Simulation summary

underdense amorphous InGaZnO$_4$ of density 5.53 g/cm³, O atom (bonded to 2 In and 1 Zn; 3.48 Å from the defect) at interstitial H (charge +1; as a hydroxyl; nearest metals Zn at 2.4 Å, In at 2.6 Å, In at 2.7 Å, Ga at 2.9 Å and In at 3.4 Å); LAK on r2SCAN geometries (remark: such values missed their lab check; a learned potential made the glass; includes a lasting rearrangement of the glass); quadrupole coupling C_Q of ¹⁷O: 4.81 MHz